{"compound": "cubic Ru₃RhAl₄", "space_group": "Im-3m, No. 229", "system": "neutral Al vacancy (V_Al), 32-atom cell", "method": "DFT (r2SCAN)", "mean outward shift of the defect site's first shell of neighbours [Å]": -0.051, "largest shift of a host atom [Å]": 0.076}
{"compound": "trigonal Si₆CGe₅", "space_group": "P3m1, No. 156", "system": "neutral Ge-on-Si antisite defect (Ge_Si) (site 2 of 6), 36-atom cell", "method": "DFT-PBE", "mean outward shift of the defect site's first shell of neighbours [Å]": 0.043, "largest shift of a host atom [Å]": 0.049}
{"compound": "tetragonal RhCoAl₂", "space_group": "P4/mmm, No. 123", "system": "neutral Rh-on-Co antisite defect (Rh_Co), 32-atom cell", "method": "DFT (r2SCAN)", "mean outward shift of the defect site's first shell of neighbours [Å]": 0.043, "largest shift of a host atom [Å]": 0.043}
{"compound": "monoclinic Ga₂Al₃P₄As", "space_group": "Cm, No. 8", "system": "neutral P-on-Al antisite defect (P_Al) (site 2 of 3), 30-atom cell", "method": "DFT-PBEsol", "mean outward shift of the defect site's first shell of neighbours [Å]": 0.036, "largest shift of a host atom [Å]": 0.096}
{"compound": "monoclinic Al₃V₃N₈", "space_group": "Pm, No. 6", "system": "neutral N vacancy (Vac_N) (site 8 of 8), 28-atom cell", "method": "DFT-PBEsol", "mean outward shift of the defect site's first shell of neighbours [Å]": -0.003, "largest shift of a host atom [Å]": 0.067}
{"compound": "BiFe2AlO6", "space_group": "R3", "system": "neutral Al vacancy, 40-atom cell", "method": "DFT-PBE", "mean outward shift of the defect site's first shell of neighbours [Å]": 0.292, "largest shift of a host atom [Å]": 0.441}
{"compound": "GaAlO3", "space_group": "R3c", "system": "neutral Al vacancy, 40-atom cell", "method": "DFT-PBEsol", "mean outward shift of the defect site's first shell of neighbours [Å]": 0.163, "largest shift of a host atom [Å]": 0.259}
{"compound": "monoclinic ordered Mg₀.₇₅Zn₀.₂₅O", "space_group": "Pm, No. 6", "system": "neutral O vacancy (V_O) (site 2 of 4), 32-atom cell", "method": "DFT-PBEsol", "mean outward shift of the defect site's first shell of neighbours [Å]": -0.051, "largest shift of a host atom [Å]": 0.294}
{"compound": "hexagonal MoRu", "space_group": "P-6m2, No. 187", "system": "neutral Ru-on-Mo antisite defect (Ru_Mo), 36-atom cell", "method": "DFT-PBE", "mean outward shift of the defect site's first shell of neighbours [Å]": -0.020, "largest shift of a host atom [Å]": 0.022}
{"compound": "tetragonal Y₂PCl₃", "space_group": "P4/mmm, No. 123", "system": "neutral Y vacancy (V_Y), 24-atom cell", "method": "DFT (r2SCAN)", "mean outward shift of the defect site's first shell of neighbours [Å]": 0.072, "largest shift of a host atom [Å]": 0.109}
{"compound": "hexagonal MgZn₂O₃", "space_group": "P6₃mc, No. 186", "system": "neutral O vacancy (V_O) (next to 4 Zn), 36-atom cell", "method": "DFT-PBE", "mean outward shift of the defect site's first shell of neighbours [Å]": -0.210, "largest shift of a host atom [Å]": 0.279}
{"compound": "rock-salt cadmium sulphide", "system": "neutral Cd vacancy (V_Cd), 32-atom cell", "method": "DFT-PBEsol", "mean outward shift of the defect site's first shell of neighbours [Å]": 0.124, "largest shift of a host atom [Å]": 0.124}
{"compound": "hexagonal TaMoC₂", "space_group": "P-6m2, No. 187", "system": "neutral Mo vacancy (V_Mo), 36-atom cell", "method": "DFT-PBE", "mean outward shift of the defect site's first shell of neighbours [Å]": 0.173, "largest shift of a host atom [Å]": 0.196}
{"compound": "tetragonal AlCu", "space_group": "P4/mmm, No. 123", "system": "neutral Cu vacancy (V_Cu), 32-atom cell", "method": "DFT (r2SCAN)", "mean outward shift of the defect site's first shell of neighbours [Å]": -0.028, "largest shift of a host atom [Å]": 0.146}
{"compound": "MgCr2O4", "space_group": "Fd-3m", "system": "neutral Mg-on-Cr antisite, 28-atom cell", "method": "DFT (r2SCAN)", "remark": "not the ground state", "mean outward shift of the defect site's first shell of neighbours [Å]": 0.066, "largest shift of a host atom [Å]": 0.084}
{"compound": "tetragonal ZrNb₂CN₂", "space_group": "I4/mmm, No. 139", "system": "neutral Zr vacancy (V_Zr), 30-atom cell", "method": "DFT-PBEsol", "mean outward shift of the defect site's first shell of neighbours [Å]": -0.012, "largest shift of a host atom [Å]": 0.085}
{"compound": "rhombohedral GaAl₃P₃As", "space_group": "R3m, No. 160", "system": "neutral P vacancy (V_P) (next to 1 Al and 3 Ga), 32-atom cell", "method": "DFT (LDA)", "mean outward shift of the defect site's first shell of neighbours [Å]": -0.141, "largest shift of a host atom [Å]": 0.483}
{"compound": "tetragonal Ba₂TiTaO₆", "space_group": "P4/mmm, No. 123", "system": "neutral O vacancy (V_O) (next to 2 Ta), 30-atom cell", "method": "DFT-PBEsol", "mean outward shift of the defect site's first shell of neighbours [Å]": 0.004, "largest shift of a host atom [Å]": 0.038}
{"compound": "fluorite-type niobium dihydride", "space_group": "Fm-3m, No. 225", "system": "neutral H vacancy (V_H), 48-atom cell", "method": "DFT (r2SCAN)", "mean outward shift of the defect site's first shell of neighbours [Å]": -0.033, "largest shift of a host atom [Å]": 0.033}
{"compound": "Ag3Al4", "space_group": "I4/mmm", "system": "neutral Al vacancy (next to 4 Ag and 8 Al), 35-atom cell", "method": "DFT-PBEsol", "mean outward shift of the defect site's first shell of neighbours [Å]": -0.046, "largest shift of a host atom [Å]": 0.058}
{"compound": "NiGaS2Br2", "space_group": "Pmm2", "system": "neutral S vacancy (site 2 of 2), 24-atom cell", "method": "rVV10", "mean outward shift of the defect site's first shell of neighbours [Å]": 0.163, "largest shift of a host atom [Å]": 0.287}
{"compound": "monoclinic AlGa₂As₃", "space_group": "Cm, No. 8", "system": "neutral Ga vacancy (V_Ga), 36-atom cell", "method": "DFT (r2SCAN)", "mean outward shift of the defect site's first shell of neighbours [Å]": -0.120, "largest shift of a host atom [Å]": 0.125}
{"compound": "sinoite (disilicon dinitride oxide)", "system": "neutral N vacancy (V_N), 30-atom cell", "method": "DFT-PBEsol", "mean outward shift of the defect site's first shell of neighbours [Å]": -0.087, "largest shift of a host atom [Å]": 0.281}
{"compound": "rhombohedral Pt₃CuAl₄", "space_group": "R3, No. 146", "system": "neutral Al vacancy (V_Al) (next to 2 Cu and 5 Pt), 32-atom cell", "method": "DFT (r2SCAN)", "mean outward shift of the defect site's first shell of neighbours [Å]": -0.005, "largest shift of a host atom [Å]": 0.166}
{"compound": "orthorhombic Na₂SeO₄ (sodium selenate)", "space_group": "Fddd, No. 70", "system": "neutral Se vacancy (V_Se), 28-atom cell", "method": "DFT (r2SCAN)", "mean outward shift of the defect site's first shell of neighbours [Å]": -0.371, "largest shift of a host atom [Å]": 0.372}
{"compound": "α-silicon nitride", "system": "neutral N vacancy (V_N) (site 4 of 4), 28-atom cell", "method": "DFT-PBEsol", "mean outward shift of the defect site's first shell of neighbours [Å]": -0.087, "largest shift of a host atom [Å]": 0.087}
{"compound": "tetragonal TiAgAl₂", "space_group": "P4/mmm, No. 123", "system": "neutral Al vacancy (V_Al), 32-atom cell", "method": "DFT (r2SCAN)", "mean outward shift of the defect site's first shell of neighbours [Å]": -0.012, "largest shift of a host atom [Å]": 0.110}
{"compound": "alpha-cristobalite silica", "system": "neutral O vacancy (V_O), 24-atom cell", "method": "DFT-PBE", "mean outward shift of the defect site's first shell of neighbours [Å]": -0.300, "largest shift of a host atom [Å]": 0.922}
{"compound": "orthorhombic HfTiV₂O₈", "space_group": "Cmm2, No. 35", "system": "neutral vanadium vacancy (Vac_V) (site 2 of 2), 24-atom cell", "method": "DFT-PBEsol", "mean outward shift of the defect site's first shell of neighbours [Å]": 0.209, "largest shift of a host atom [Å]": 0.788}
{"compound": "orthorhombic CuHfTiSb₃", "space_group": "Pmm2, No. 25", "system": "neutral Hf-on-Ti antisite defect (Hf_Ti), 24-atom cell", "method": "DFT-PBEsol", "mean outward shift of the defect site's first shell of neighbours [Å]": 0.053, "largest shift of a host atom [Å]": 0.067}
{"compound": "In2GaTe3", "space_group": "Immm", "system": "neutral Te-on-In antisite, 30-atom cell", "method": "DFT (r2SCAN)", "mean outward shift of the defect site's first shell of neighbours [Å]": 0.091, "largest shift of a host atom [Å]": 0.145}
{"compound": "scheelite-type zirconium germanate", "system": "neutral Ge vacancy (V_Ge), 24-atom cell", "method": "DFT-PBEsol", "mean outward shift of the defect site's first shell of neighbours [Å]": 0.175, "largest shift of a host atom [Å]": 0.191}